trigonal Sc3Zn2Ga intermetallic (P-3m1) by r2SCAN → volume-normalised absorption cross-section of a small spherical particle in water over 400–700 nm 15 μm²/μm³, volume-normalised absorption cross-section of a small spherical particle in water over 700–1350 nm 3.8 μm²/μm³
tetragonal MgRhZn2 intermetallic (P4/mmm) by r2SCAN → volume-normalised absorption cross-section of a small spherical particle in water over 400–700 nm 23 μm²/μm³, volume-normalised absorption cross-section of a small spherical particle in water over 700–1350 nm 4.7 μm²/μm³
trigonal calcium silver germanide (Ca3Ag2Ge) (P-3m1) by r2SCAN → volume-normalised absorption cross-section of a small spherical particle in water over 400–700 nm 28 μm²/μm³, volume-normalised absorption cross-section of a small spherical particle in water over 700–1350 nm 5.5 μm²/μm³
monoclinic La8Mg2In intermetallic (C2/m) by r2SCAN → volume-normalised absorption cross-section of a small spherical particle in water over 400–700 nm 17 μm²/μm³, volume-normalised absorption cross-section of a small spherical particle in water over 700–1350 nm 4.1 μm²/μm³